Calculated properties

| formula | system | theory | remark | result |
|---|---|---|---|---|
| polar orthorhombic (Pca21) HfO2 with Gd on 12.5% of the cation sites and compensating vacancies on 3.12% of the O sites | cell and ions relaxed to zero stress, single Hf28Gd4O62 SQS cell, single-domain state, 1 along the long axis, 3 along P measured from the fluorite phase | HSE06 | not checked against measurements | stress-form piezoelectric constant (e33) -0.73 C m⁻²; stress-form piezoelectric constant (e31) -0.68 C m⁻²; stress-form piezoelectric constant (e32) -1.03 C m⁻²; stress-form piezoelectric constant (e15) 0.06 C m⁻²; stress-form piezoelectric constant (e24) 0.57 C m⁻² |
| polar orthorhombic (Pca21) ZrO2 with Er on 18.8% of the cation sites and compensating vacancies on 4.69% of the O sites | cell and ions relaxed to zero stress, single Zr26Er6O61 SQS cell, single-domain state, 1 along the long axis, 3 along P measured from the fluorite phase | HSE06 | not checked against measurements; the polar phase is strongly distorted; a more distorted form of the stress-free polar phase is lower | stress-form piezoelectric constant (e33) 0.14 C m⁻²; stress-form piezoelectric constant (e31) 0.48 C m⁻²; stress-form piezoelectric constant (e32) -0.22 C m⁻²; stress-form piezoelectric constant (e15) 0.20 C m⁻²; stress-form piezoelectric constant (e24) 0.76 C m⁻² |
| La-substituted wurtzite AlN (16.7% cation-site substitution) | (0001) monodomain film, in-plane biaxial strain +1%, a single quasi-random Al40La8N48 configuration | r2SCAN | not checked against measurements | stress-form piezoelectric constant (e33) 1.27 C m⁻²; stress-form piezoelectric constant (e31) -0.51 C m⁻²; stress-form piezoelectric constant (e15) -0.48 C m⁻²; e31,f -0.94 C m⁻² |
| Be-substituted wurtzite ZnO (16.7% cation-site substitution) | unstressed single-domain crystal, disorder represented by a single Zn40Be8O48 quasirandom cell | HSE06 | not checked against measurements | stress-form piezoelectric constant (e33) 1.02 C m⁻²; stress-form piezoelectric constant (e31) -0.52 C m⁻²; stress-form piezoelectric constant (e15) -0.38 C m⁻²; e31,f -0.98 C m⁻² |